First-principles data

Crystal & System & Functional & Remark & ⁷¹Ga quadrupolar coupling constant C_Q [MHz] & η (EFG) \\
\hline
InGaZnO4 in a low-density amorphous state at 5.24 g/cm³ & Ga atom (bonded to 4 O; 2.49 Å from the defect) at interstitial H (charge -1; as H on metal; nearest metals Ga at 1.6 Å, Ga at 2.5 Å, In at 2.7 Å, Ga at 3.2 Å and Ga at 3.8 Å) & DFT (r2SCAN) & such values missed their lab check; a learned potential made the glass; usually not the lowest form at this charge & 13.8 & 0.32 \\
Ga2O3 in the amorphous phase & Ga atom (with a share of the trapped electrons; neighbours O at 1.81, 1.91 and 1.96 Å; nearest metal Ga at 2.48 Å; 1.55 Å from the defect) at an O vacancy (charge 0; the missing O was bonded to 4 Ga; nearest metals Ga at 1.5 Å, Ga at 1.8 Å, Ga at 2.3 Å, Ga at 2.3 Å and Ga at 3.4 Å) & DFT (r2SCAN) & such values missed their lab check; a learned potential made the glass & -32.9 & 0.28 \\